At the WC level, Sc<sub>2</sub>Te<sub>3</sub> (scandium(III) telluride) (I4<sub>1</sub>md) (remark: doubtful) shows a direction-averaged hole mass m<sub>h</sub> (harmonic mean) of 1.464 mₑ. According to revTPSS, InAl2NAsP (Pm) (1 + 1 superlattice) has an optical reflectance for 589 nm light of 28.00 %, an optical constant n at 589 nm of 3.203, an imaginary refractive index (589 nm) of 0.358, an optical constant n at 193 nm of 1.808 and an imaginary refractive index (193 nm) of 2.381.